First-principles data

DFT-HSE06 predicts that C on Ga's site next to P on N's site in wurtzite GaN (P63mc) (remark: C_Ga–P_N(+1) can rearrange into a lower defect; C_Ga–P_N can rearrange into a lower defect; at or just beyond a band edge in HSE06) has a (1+/0) CTL above the VBM of 3.26 eV and a (1+/0) CTL below the CBM of -0.06 eV.
DFT-r2SCAN gives the N-In pair (NO–InHf) in monoclinic hafnium dioxide a (4+/3+) CTL above the VBM of 0.02 eV, a (3+/1+) CTL above the VBM of 0.76 eV and a (1+/2-) CTL above the VBM of 1.31 eV.
DFT-HSE06 gives a vacant S site (VS) in Hf2TeS6 (C2/m) (4i position, fractional coordinates 0.49, 0, 0.74) a (2+/0) CTL above the VBM of 0.76 eV, a (2+/0) CTL below the CBM of 1.00 eV, a (0/1-) CTL above the VBM of 1.53 eV, a (0/1-) CTL below the CBM of 0.23 eV, a (1-/2-) CTL above the VBM of 1.56 eV and a (1-/2-) CTL below the CBM of 0.19 eV.
r²SCAN with HSE06 band edges predicts that a F atom occupying a S lattice site (FS) in Ag2HgGeS4 (Pc) (2a (0.37, 0.33, 0.27)) has a (1+/0) CTL above the VBM of 1.52 eV, a (1+/0) CTL below the CBM of 0.01 eV, a (0/1-) CTL above the VBM of 1.53 eV and a (0/1-) CTL below the CBM of 0.00 eV.